Simulation summary

At the PET-MAD-S 1.6 (machine-learned potential) level, Zr2CuAl in I4/mmm, #139 shows a bulk modulus of 105 GPa.

According to PET-MAD-S 1.6+D3(BJ) (machine-learned potential), ordered Mg0.5Cd0.5S0.5Se0.5 in Pmm2, #25 has a mean lattice thermal conductivity at 300 K of 9.182 W/(m K) and a mean lattice thermal conductivity at 300 K with a single isotope of each element of 9.553 W/(m K).